Calculated properties

PBE gives TiZr2Hf3N6 [No. 8] (+1% axial strain in the [100] direction) a volume per atom of 12 Å³/atom.